{"formula": "ScIrO4", "sg": "P21/c", "case": "interstitial Mg", "xc": "r²SCAN", "change in cell volume induced by one extra magnesium atom [Å^3]": 8.7, "total magnetic moment of the cell with one extra Mg atom relative to the pristine cell [μB]": 1.92}